DFT results

CsW2As2 (#139), (001) surface by r2SCAN meta-GGA -> work function 1.1 eV
Sc2CBr2 (#166) by r²SCAN+rVV10 -> barrier height for layer gliding 0.96 meV/Å^2
1T-TaS2 by r²SCAN+rVV10 -> ρ_calc 6.97 g/cm^3, E_compound − E_competing phases 23 meV atom⁻¹, E_coh 6.02 eV per atom, density of states at the Fermi level 0.49 per eV per atom; vs expt.: density = 7.16 g/cm³ (1s, x-ray); TaS2 (phase not stated): cohesive energy = 5.87 eV per atom
NaCl-type CsI by r²SCAN+rVV10 -> ρ_calc 3.80 g/cm^3, E_compound − E_competing phases 39 meV atom⁻¹, E_coh 2.86 eV per atom; vs expt.: CsI (Pm-3m): cohesive energy = 128.3 kcal/mol, or 2.782 eV per atom (298 K); CsI (cubic, Pm-3m): density = 4.51 g/cm³ (298 K)
In2PSb on InAs at +0.1% strain, cation first by VASP (LAK) (remark: positive if it keeps its carrier in the second material) -> valence band offset -0.367 eV, ΔECB 0.236 eV
TlPb2F7 (#12) by r²SCAN+rVV10 -> atomic volume 16 Å3/atom
LaThTc4 (#164), (0001) surface by DFT (PBE) -> γ_surf 1.1 J/m^2
ThCu2As2 (Pnma), no spin by r²SCAN+rVV10 -> ρ_calc 9.11 g/cm^3, E_coh 4.92 eV per atom, density of states at the Fermi level 0.087 per eV per atom
ZnTe grown at 700 °C (anion share 0.5) with As at a doping level of 10^16.9 cm⁻³ by VASP (PBEsol with hybrid band edges) -> log₁₀ of the hole density in cm⁻³ 16.87, log₁₀ of the charge carried by compensating defects in e per cm³ 12.22, supersaturation in energy terms -0.595 eV
sodium-doped SnO with a dopant concentration of 10^18.5 cm⁻³, annealed at 250 °C after growth at 300 °C, an anion share of 1 and a hydrogen partial pressure of 10^−2 bar by our DFT code (r²SCAN) (remark: hydrogen from H2 or its compound with the anion, whichever gives it the lower chemical potential; an upper limit) -> log₁₀ of the charge carried by compensating defects in e per cm³ 12
strained MgO/MnO/MgO/Mo(100) (ε = −1%) by our DFT code (r²SCAN) -> Φ 2.06 eV, E_ord 26.4 meV, thin-film stress 5.76 N/m, interfacial separation energy 2.47 J/m^2
CsC6 (P63/mmc) by r²SCAN+rVV10 -> ρ_calc 3.61 g/cm^3, E_compound − E_competing phases -8 meV atom⁻¹, E_coh 6.81 eV per atom, density of states at the Fermi level 0.22 per eV per atom